Simulation summary

ZrNb$_2$C$_2$ in Immm; GGA-PBEsol; compression modulus: 209 GPa
NaSe in P-1; GGA-PBEsol; V/N: 27.1 Å³ per atom
Ga$_2$S$_2$Te in I4$_1$md; HSE06+BSE; ground-state direct-exciton binding energy: 0.369 eV; BSE refractive index at 589 nm: 2.756
LaAuAl in Imm2; LDA (VWN); computed energy band gap: 0.00 eV